PAsO4, F substituting for O (site 1 of 3) in a sheet, 1 in 16 | DFT (PBE) (remark: doubtful) | ionization energy: 5.66 eV
PtSSe [P21/m], sheet, 3 layers | DFT (PBE) | ionization energy: 4.85 eV
(010) monoclinic MgSn2O3 surface [No. 11], 8.0 Å film | PBE0@PBE | ionization energy: 5.16 eV
alpha-cristobalite SiO2 [P41212], (001) surface, 10.6 Å film | DFT (PBEsol) | ionization energy: 8.08 eV; vs lab value: SiO2 (amorphous): ionisation energy 9.4 eV
rock-salt PbSe [Fm-3m], (001) surface, 18.6 Å film | DFT (PBE) | ionization energy: 4.52 eV
(10-10) rhombohedral AgLiCl2 surface [No. 166], 7.5 Å film | HSE03 | ionization energy: 7.13 eV
(001) monoclinic GaAlS3 surface [No. 12], 6.9 Å film | DFT (PBE) | ionization energy: 6.65 eV
(001) monoclinic hafnium(IV) oxide surface, 7.8 Å film | PW91 | ionization energy: 7.05 eV